ordered Ir2In1.5Ga0.5B (Cm)
functional: r2SCAN meta-GGA
ΔEf: -0.28 eV/atom

AcPtInSn2 (Imm2)
functional: r2SCAN meta-GGA
ΔEf: -0.76 eV/atom

Na2LiBaH5 (I4/mcm)
functional: r2SCAN meta-GGA
ΔEf: -0.42 eV/atom

CaY4Pd2Bi (I4/mcm)
functional: r2SCAN meta-GGA
ΔEf: -0.75 eV/atom

CaLaRu2Ga2 (P4mm)
functional: r2SCAN meta-GGA
ΔEf: -0.51 eV/atom

LaAuSn (P6_3mc)
functional: r2SCAN+rVV10
ΔEf: -0.96 eV/atom

CaLaTa2N4 (P2/m)
functional: DFT (PBE)
ΔEf: -1.19 eV/atom

trisodium orthovanadate (Na3VO4) (Pnma)
functional: r2SCAN meta-GGA
ΔEf: -2.35 eV/atom
experiment: Na3VO4 (phase not stated): formation enthalpy -420 kcal/mol (298 K)